Compound & Space group & Case & Functional & Result \\
\hline
IrCo & P-3m1 & (10-11) surface, 6.6 Å film & HSE06 & net spin moment 1.04 μ_B/atom \\
Nb3B2 & P4/mbm, #127 & Ti-for-Nb substitution (6-fold site), 1 in 18 & mBEEF & electronic DOS in a window of about ±0.4 eV centered on the Fermi energy 0.332 states/eV per atom \\
Ba2In2O5 & C2/m & - & optB86b-vdW & electron effective mass 0.30 m0 \\
Sc6RuCo & I4/mmm & - & PBEsol & bulk elastic modulus 74 GPa \\
Mg2BaS3 & Immm, #71 & - & r²SCAN & computed band-gap energy 2.40 eV \\
L12 Fe3Ga & Pm-3m & Cu substituting for Ga, 1 in 8 & PBEsol & electronic DOS in a window of about ±0.4 eV centered on the Fermi energy 0.772 states/eV per atom; spin polarization near E_F -7.38 %; net spin magnetisation per cell 54.51 μB; maximum local spin moment 2.330 μB \\
mitrofanovite Pt3Te4 (11-20) & - & 6.0 Å film & PBEsol & electronic DOS in a window of about ±0.2 eV centered on the Fermi energy 0.539 states/eV per atom \\
GaAu2Zr & Fm-3m, #225 & - & PBEsol & formation energy per atom -0.48 eV/atom \\
AgRbO2 (100) & C2/c, #15 & 9.8 Å film & r²SCAN+D3(BJ) & surface energy 0.58 J m-2 \\
Ni2Co5Fe & I4/mmm, #139 & - & EAM (force field) & lowest zone-center optical phonon frequency (negative if imaginary) 146.2 cm⁻¹ \\
FeCd4OSe4 & I-4, #82 & neutral Cd vacancy, 30-atom cell & HISS & net spin magnetisation per cell 14 μB; maximum local spin moment 3.979 μB \\
Ag2YLa (110) & Fm-3m, #225 & 13.0 Å film & HSE06 & electronic DOS in a window of about ±0.2 eV centered on the Fermi energy 0.738 states/eV per atom \\